Calculated properties

HSE06 ΔSCF on r²SCAN geometries predicts that a Zn atom (neighbours O at 1.96, 1.96 and 2.04 Å; H at 1.63 Å; nearest metal Zn at 2.96 Å; 1.63 Å from the defect) at interstitial H (charge -1; as H on metal; nearest metals Zn at 1.6 Å, Zn at 1.7 Å, In at 3.2 Å, In at 3.2 Å and Ga at 3.3 Å) in amorphous form of InGaZnO<sub>4</sub> (remark: not checked against measurements; a learned potential made the glass; usually not the lowest form at this charge; without the cell's charged background, about 0.2 eV higher per unit of positive charge) has a core-level Zn 2p binding-energy shift (relative to its element's mean in the defect-free film) of -0.20 eV.